Simulation summary

We ran HSE06 with spin–orbit coupling on holes in Ca2V2O7 (space group #12) and found that its Seebeck coefficient at room temperature and a carrier concentration of 1e+18 cm⁻³ is 731 μV K⁻¹, its Seebeck coefficient at room temperature and a carrier concentration of 1e+19 cm⁻³ is 533 μV K⁻¹, its Seebeck coefficient at room temperature and a carrier concentration of 1e+20 cm⁻³ is 337 μV K⁻¹ and its Seebeck coefficient at room temperature and a carrier concentration of 1e+21 cm⁻³ is 157 μV K⁻¹.
We ran HSE06 with spin–orbit coupling on electrons in BeGeAsP (space group #24) and found that its Seebeck coefficient at room temperature and a carrier concentration of 1e+18 cm⁻³ is -435 μV K⁻¹, its Seebeck coefficient at room temperature and a carrier concentration of 1e+19 cm⁻³ is -246 μV K⁻¹, its Seebeck coefficient at room temperature and a carrier concentration of 1e+20 cm⁻³ is -98 μV K⁻¹ and its Seebeck coefficient at room temperature and a carrier concentration of 1e+21 cm⁻³ is -36 μV K⁻¹.